| Formula | Space group | System | Functional | Remark | Surface energy per unit area [J/m²] |
|---|---|---|---|---|---|
| tetragonal Ti4RuAg | P4/mmm | (110) face, film thickness 8.5 Å | HSEsol | doubtful: it includes the strain energy of another functional's geometry | 2.35 |
| cubic TiRhCoZn | F-43m | (110) face, film thickness 10.4 Å | r2SCAN+rVV10 | - | 2.67 |
| rhombohedral Ta2W3 | R-3m | (11-20) face, film thickness 9.0 Å | r2SCAN+SOC | doubtful: it includes the strain energy of another functional's geometry | 3.22 |
| tetragonal Mg3Zr4 | I4/mmm | (001) face, film thickness 16.9 Å | PBEsol | - | 0.96 |
| monoclinic CaLa2Ru | C2/m | (100) face, film thickness 6.3 Å | PBEsol | - | 0.48 |
| ZrTiMo2C4 | C2/m | (010) surface, 4.6 Å film | r2SCAN | doubtful: it includes the strain energy of another functional's geometry | 3.03 |
| Y3Se2 | R-3c | (10-11) surface, 8.5 Å film | HISS | doubtful: it includes the strain energy of another functional's geometry | 0.87 |
| tetragonal Pd8Al | I4/mmm | (001) face, film thickness 5.8 Å | PBEsol | - | 1.95 |
| Zr3Pt3ZnAl2 | Amm2 | (010) surface, 18.3 Å film | PET-OMat-S (machine-learned potential) | - | 1.87 |
| AgCu6 | Immm | (010) surface, 8.7 Å film | vdW-DF3-opt1 | doubtful: it includes the strain energy of another functional's geometry | 1.71 |
| NiAg2Zn5 | I4/mmm | (100) surface, 8.0 Å film | GAM | doubtful: it includes the strain energy of another functional's geometry | 1.07 |
| rhombohedral WCo | R-3m | (11-20) face, film thickness 8.0 Å | optB88-vdW | doubtful: it includes the strain energy of another functional's geometry | 2.80 |
| orthorhombic CaZn2GaAl | Imm2 | (100) face, film thickness 6.1 Å | PBEsol | - | 1.17 |
| hexagonal Sc3Ru2PdIn3 | P-62m | (10-10) face, film thickness 6.6 Å | HSE06 | doubtful: it includes the strain energy of another functional's geometry | 1.48 |
| tetragonal Ti2FePt | P4/mmm | (110) face, film thickness 4.0 Å | HSE06 | doubtful: it includes the strain energy of another functional's geometry | 2.27 |
| rhombohedral IrCo2Pt | R-3m | (10-10) face, film thickness 7.6 Å | PBEsol | - | 2.59 |
| tetragonal Ba3Mg4La | P4/mmm | (110) face, film thickness 14.6 Å | HSE06 | doubtful: it includes the strain energy of another functional's geometry | 0.51 |
| hexagonal Sr3RhIn3Sn2 | P-62m | (10-10) face, film thickness 20.0 Å | PBEsol | - | 0.72 |
| monoclinic PtNiZn3 | C2/c | (001) face, film thickness 6.4 Å | PBEsol | - | 1.42 |
| rhombohedral Li4ZnN2 | R-3m | (11-20) face, film thickness 7.2 Å | PET-OMAD-S+D3(BJ) (machine-learned potential) | - | 1.34 |
| orthorhombic Sc5TiIn6 | Immm | (001) face, film thickness 19.9 Å | r2SCAN | doubtful | 1.04 |
| tetragonal V2MoO6 | P4_2/mnm | (101) face, film thickness 8.1 Å | HSE06 | doubtful: it includes the strain energy of another functional's geometry | 0.47 |
| orthorhombic TiV2WN2 | Imm2 | (100) face, film thickness 7.9 Å | HSE12 | doubtful: it includes the strain energy of another functional's geometry | 2.01 |
| tetragonal CeIr2Sn2 | P4/nmm | (100) face, film thickness 6.6 Å | PET-OMat-S (machine-learned potential) | - | 0.92 |